{"compound": "Mn5Te6", "space_group": "R-3", "method": "DFT-PBEsol", "cell volume per atom [Å³ per atom]": 21.3}
{"compound": "Ti4GaSn", "space_group": "P-6m2, hexagonal", "method": "DFT-r2SCAN", "cell volume per atom [Å³ per atom]": 17.1}
{"compound": "ZnAlSbTe", "space_group": "R3m, rhombohedral", "method": "DFT-PBEsol", "cell volume per atom [Å³ per atom]": 28.5}
{"compound": "BaSrSO", "space_group": "I-4m2, tetragonal", "method": "DFT (LDA)", "cell volume per atom [Å³ per atom]": 23.7}